| crystal | system | functional | remark | adsorption energy before reaction (negative if bound) [eV] | reaction energy (from the separated reactants to the separated products) [eV] | reaction energy (from the separated reactants to the separated products, at the best site found) [eV] | reaction energy (from the separated reactants to the adsorbed products, before desorption) [eV] | desorption energy of the gaseous product [eV] |
|---|---|---|---|---|---|---|---|---|
| a-SiO₂ with a free-OH surface coverage of 1.4 groups/nm² | etch step (*O)SiF3 + HF(g) → *OH + SiF4(g) (HF breaking the last Si-O back bond, with a neighbouring group of the surface as the proton's relay; once the site has reacted with 2 HF), at the Si that starts bonded to F at 1.56, F at 1.57, F at 1.58 and O at 1.59 Å, whose 1.59 Å bond breaks, 1.45 nm² cell | rev-vdW-DF2//r2SCAN+rVV10 | not checked against measurements; one patch of a glass that a learned potential made; one site of one small amorphous model; the surface is metastable, as it has a lower form | -0.43 | -0.03 | -0.15 | -0.26 | 0.23 |